| formula | space group | system | functional | remark | result | experiment |
|---|---|---|---|---|---|---|
| Ga2TeSe | Cm | - | r²SCAN+D3(BJ) | - | mean interlayer distance 7.337 Å | - |
| 3R-MoSe2 | - | freestanding sheet, thickness of 4 layers | rVV10 | - | hole effective mass (harmonic mean over directions) 0.887 mₑ | - |
| cubic SnO2(001) slab | Pa-3 | d_slab = 10.2 Å | HSE06@PBE | - | theoretical smallest direct gap 2.033 eV | bulk SnO2 (P42/mnm): band gap 3.54 eV |
| Hf3TiO8 | Fmm2 | neutral Vac_O defect (4-fold site), supercell of 24 atoms | PBE | - | maximum displacement of a host atom from its unrelaxed position 0.196 Å | - |
| ScTe2Sb3Se | R3m | - | PBE | doubtful | density of states within about 0.2 eV of the Fermi energy 0.172 states/eV per atom | - |
| BiNbC2 | R3m | sheet, 4 layers | PBE | doubtful | electron work function 5.58 eV | - |
| TaWSe4 | P-6m2 | neutral Vac_W defect, supercell of 24 atoms | r²SCAN+rVV10 | doubtful | density of states within about 0.4 eV of the Fermi energy 0.667 states/eV per atom | - |
| Ba2ZrSnO6 | Fm-3m | - | SCAN | - | electron effective mass m* 0.45 mₑ | - |